Al2Ga2SSe5 (P-3m1) was studied in r2SCAN+D3(BJ), where its mean density of states in a window of roughly ±0.2 eV centred on E_F equals 0.088 states/eV per atom.
gray arsenic (R-3m) (at 2 GPa) was studied in LDA+SOC, where its mean density of states in a window of roughly ±0.2 eV centred on E_F equals 0.070 states/eV per atom.
Within r2SCAN+D3(BJ)-ATM+SOC, titanium hafnium molybdenum carbide (Ti2HfMoC4) (C2/m) (under biaxial strain of +1.5% in the (001) plane) is found to have a mean density of states in a window of roughly ±0.2 eV centred on E_F of 0.325 states/eV per atom.
ZnPbSi4N2 (P-6m2) (using the ZnPbGe4N2 cell parameters) was studied in r²SCAN, where its mean density of states in a window of roughly ±0.2 eV centred on E_F equals 0.280 states/eV per atom.
Within GGA-PBEsol, titanium vanadium platinum nitride (Ti2VPtN) (P4/mmm) (biaxially strained by -1.5% in the (110) plane, cell otherwise fixed) is found to have a mean density of states in a window of roughly ±0.2 eV centred on E_F of 0.666 states/eV per atom, an energy difference ΔE with respect to the unstrained lattice of 11.05 meV/atom and a mean biaxial stress (tension positive) of -9.048 GPa.
Hf2AuNiCu2In2 (P-4m2) was studied in optPBE-vdW, where its mean density of states in a window of roughly ±0.2 eV centred on E_F equals 0.244 states/eV per atom.
Within r2SCAN+SOC, intermetallic W2Ru5Ni (Amm2) (under biaxial strain of +2% in the (001) plane) (remark: doubtful: the average over energy may be far from the value at the Fermi level itself, and can even change the other way) is found to have a mean density of states in a window of roughly ±0.2 eV centred on E_F of 0.700 states/eV per atom.
Ta2NbSiC4 (P3m1) was studied in LDA, where its mean density of states in a window of roughly ±0.2 eV centred on E_F equals 0.379 states/eV per atom.
intermetallic Cu2Al3 (P-3m1) (+0.8% [1-100] uniaxial strain) was studied in SCAN, where its mean density of states in a window of roughly ±0.2 eV centred on E_F equals 0.240 states/eV per atom.
Within r²SCAN, intermetallic Zn2GaAl (C2/m) (under biaxial strain of +1.2% in the (001) plane) (remark: doubtful: the k-mesh, or the interpolation on it, may be too coarse) is found to have a mean density of states in a window of roughly ±0.2 eV centred on E_F of 0.289 states/eV per atom and an avg. Fermi velocity v_F of 14.25 10⁵ m/s.
magnesium niobium boride (MgNb2B6) (P6/mmm) was studied in r²SCAN, where its mean density of states in a window of roughly ±0.2 eV centred on E_F equals 0.152 states/eV per atom.
intermetallic Co2CuSn (Fm-3m) was studied in AM05, where its mean density of states in a window of roughly ±0.2 eV centred on E_F equals 0.891 states/eV per atom and its avg. Fermi velocity v_F equals 2.404 10⁵ m/s.
Within rev-vdW-DF2, Sn2S2SeTe (Cm) is found to have a mean density of states in a window of roughly ±0.2 eV centred on E_F of 0.190 states/eV per atom.
Ru5CoPd3Pt (Pmm2) was studied in GGA-PBEsol, where its mean density of states in a window of roughly ±0.2 eV centred on E_F equals 1.340 states/eV per atom, its spin polarisation in the vicinity of the Fermi level equals 0.02 % and its largest local magnetic moment (spin contribution) equals 1.376 Bohr magnetons.
Zn5Sc3 (Cmmm) was studied in r²SCAN, where its mean density of states in a window of roughly ±0.2 eV centred on E_F equals 0.439 states/eV per atom, its Voigt–Reuss–Hill shear modulus equals 42.91 GPa, its polycrystalline Young's modulus (Hill) equals 109.7 GPa, its Poisson's ratio from the Hill-averaged bulk and shear moduli equals 0.278, its longitudinal sound speed in the polycrystalline material equals 5.027 km/s and its isotropic aggregate V_S equals 2.788 km/s.
CuZnAs (P63mc) (-1.5% biaxial strain in the (11-20) plane) was studied in GGA-PBEsol, where its mean density of states in a window of roughly ±0.2 eV centred on E_F equals 0.085 states/eV per atom, its energy difference ΔE with respect to the unstrained lattice equals 3.182 meV/atom and its mean biaxial stress (tension positive) equals -2.004 GPa.
PdAu4 (Immm) was studied in BEEF-vdW, where its mean density of states in a window of roughly ±0.2 eV centred on E_F equals 0.309 states/eV per atom.
intermetallic Mn4RhPt (F-43m) was studied in TM (remark: not the ground state), where its mean density of states in a window of roughly ±0.2 eV centred on E_F equals 1.108 states/eV per atom, its spin polarisation in the vicinity of the Fermi level equals 53.26 % and its largest local magnetic moment (spin contribution) equals 1.248 Bohr magnetons.
Within optB88-vdW, niobium tin platinum selenide (NbSnPtSe6) (R3) (using the NbSnPtS6 cell parameters) is found to have a mean density of states in a window of roughly ±0.2 eV centred on E_F of 0.489 states/eV per atom.
iron indium silicide (Fe6InSi) (R-3m) (in the ferromagnetic phase) was studied in GGA-PBEsol, where its mean density of states in a window of roughly ±0.2 eV centred on E_F equals 0.805 states/eV per atom, its spin polarisation in the vicinity of the Fermi level equals -31.16 % and its largest local magnetic moment (spin contribution) equals 2.423 Bohr magnetons.
Fe2MnNi (Fm-3m) was studied in r²SCAN, where its mean density of states in a window of roughly ±0.2 eV centred on E_F equals 0.827 states/eV per atom, its avg. Fermi velocity v_F equals 3.006 10⁵ m/s, its spin polarisation in the vicinity of the Fermi level equals -58.85 % and its largest local magnetic moment (spin contribution) equals 3.228 Bohr magnetons.
strontium nickel copper silicide (SrNiCuSi) (R3m) was studied in r2SCAN-L, where its mean density of states in a window of roughly ±0.2 eV centred on E_F equals 0.456 states/eV per atom and its avg. Fermi velocity v_F equals 5.525 10⁵ m/s.
Within TPSS, intermetallic Ta4NbMo5 (P4/mmm) is found to have a mean density of states in a window of roughly ±0.2 eV centred on E_F of 0.667 states/eV per atom.
intermetallic Sc4FeCo (P4/mmm) was studied in GGA-PBEsol, where its mean density of states in a window of roughly ±0.2 eV centred on E_F equals 0.697 states/eV per atom, its spin polarisation in the vicinity of the Fermi level equals 6.47 %, its largest local magnetic moment (spin contribution) equals 0.664 Bohr magnetons, its MAE (positive for easy axis) equals 0.000 meV/atom, its E_MCA/V (easy axis positive) equals 0.000 MJ/m³ and its orbital contribution to the magnetic moment of the most magnetic element equals 0.031 Bohr magnetons.